Ra₂GdBiO₆ (radium gadolinium bismuth oxide) (Fm3̄m, #225), compare: elements by PBE => V_atom (PBE) 17.10 Å³ per atom, formation energy (DFT-PBE) -2.324 eV/atom, largest local magnetic moment in PBE 6.76 μB